crystal, system, method, computed energy gap [eV]
3R-moly disulfide, "ultrathin sheet, 5 ML", PBE+D3(BJ), 0.78